First-principles data

At the PBEsol on r²SCAN+rVV10 geometries level, a shorted FeCAP made of (001)-oriented Pca21 HfO2 and W(110) electrodes (8 cation planes thick, bcc W strained to fit the film, abrupt single-domain model, polarization counted from cubic fluorite, with 1/2 O added and 1/2 H added for each outermost cation at its top interface, polarized toward the top interface) (remark: not checked against measurements; includes any change in the interface's reconstruction) shows a hydroxylation energy of the stoichiometric interface relative to O2 and H2 at 0 K, uncorrected of -4.35 eV per OH added.
At the LDA on r²SCAN+rVV10 geometries level, the short-circuited Ir/o-Hf0.5Zr0.5O2/Ir heterostructure (polar Pca2_1 phase, all layers (111)-oriented) (6 cation planes thick, ordered alloy, fcc Ir strained to fit the film, abrupt single-domain model, polarization counted from cubic fluorite, with 1/2 O added and 1/2 H added for each outermost cation at its top interface, polarized away from the top interface) (remark: not checked against measurements; includes any change in the interface's reconstruction) shows a hydroxylation energy of the stoichiometric interface relative to O2 and H2 at 0 K, uncorrected of -2.76 eV per OH added.